LDA gives the (100) surface plane of HfTiO4 (hafnium titanate) (space group #119) (film 7.8 angstroms in thickness) an electron affinity (EA) of 4.00 eV. PBE gives corundum-type indium sulphide(0001) surface (film 8.9 angstroms in thickness) an electron affinity (EA) of 5.06 eV. PBE0@PBE predicts that a sheet of InSe has an electron affinity (EA) of 3.74 eV. HSE06@PBE gives the (110) surface of RbAuO (space group I4/mmm) (7.0 Å film) an electron affinity (EA) of 1.46 eV. In experiments on BN (cubic, F-43m), the electron affinity is -0.3 eV. PBEsol gives c-boron nitride(110) surface (film 15.3 angstroms in thickness) an electron affinity (EA) of 4.30 eV. PBEsol+D3 gives the (100) surface of CuBiS2 (space group Pnma) (15.4 Å film) an electron affinity (EA) of 4.26 eV. PBEsol gives Pb2SSe(110) surface (space group #123) (film 12.0 angstroms in thickness) an electron affinity (EA) of 3.52 eV. In the lab, SnSe2 (P-3m1) shows an electron affinity of 5.18 eV (n-type). PBE+D3(BJ) predicts that an atomically thin sheet of 1T-tin(IV) selenide (4-layer) has an electron affinity (EA) of 5.26 eV. PBEsol gives MgZnPI(11-20) surface (space group #156) (film 6.4 angstroms in thickness) an electron affinity (EA) of 3.62 eV. HSE06 gives the (11-20) surface of Mg3ZnO4 (space group R-3m) (4.5 Å film) an electron affinity (EA) of 3.17 eV. HSE06@PBE predicts that an atomically thin sheet of As2Te3 (arsenic(III) telluride) has an electron affinity (EA) of 3.34 eV. r2SCAN predicts that the (010) surface plane of diaspore (HAlO2) (film 7.1 angstroms in thickness) has an electron affinity (EA) of 2.22 eV. rev-vdW-DF2 gives an atomically thin sheet of HfZrTiSe6 (space group #146) (1-layer-thick film) an electron affinity (EA) of 5.45 eV. When CsI (Pm-3m) is measured, the electron affinity is 0.1 eV. HSE06@PBE predicts that NaCl-type caesium iodide(110) surface (film 16.7 angstroms in thickness) has an electron affinity (EA) of 1.49 eV. PBEsol predicts that LiAgCl2(110) surface (space group #123) (film 13.3 angstroms in thickness) has an electron affinity (EA) of 3.71 eV. PBE gives Sr3P4(010) surface (space group #43) (film 8.6 angstroms in thickness) an electron affinity (EA) of 2.12 eV. LDA gives an atomically thin sheet of MgZnBr4 (space group #12) (2-layer) an electron affinity (EA) of 3.99 eV. In the lab, SiC (phase not stated) shows an electron affinity of 4 eV. LDA gives an atomically thin sheet of SiC (carborundum) (space group #187) (2-layer) (remark: doubtful) an electron affinity (EA) of 3.55 eV. r2SCAN predicts that a (110) thin film of HgTe (mercuric telluride) (thickness of about 7 Å, with substitution of the outermost Te by Se) has an electron affinity (EA) of 4.92 eV. HSE06 gives 2H-aluminium phosphide(10-10) surface (film 16.8 angstroms in thickness) an electron affinity (EA) of 3.59 eV. HSE06@PBE gives Al incorporated on the Hg sublattice (Al_Hg) in a sheet of HgSO4 (mercury(II) sulfate) (1/4 substitution) (remark: doubtful) an electron affinity (EA) of 5.60 eV. In experiments on TiO2 (rutile, P42/mnm), the electron affinity is 4 eV (single crystal, derived from Au barrier height, assuming effective mass 9 m0, Au Schottky barrier). HSEsol predicts that the (100) surface of rutile TiO2 (space group P42/mnm) (9.2 Å film) has an electron affinity (EA) of 4.84 eV. HSE06+D3(BJ) predicts that SrCaO2(11-20) surface (space group #187) (film 6.8 angstroms in thickness) has an electron affinity (EA) of 1.14 eV. PBEsol gives the (110) surface of GeSe2 (space group Pa-3) (4.8 Å film) an electron affinity (EA) of 4.16 eV.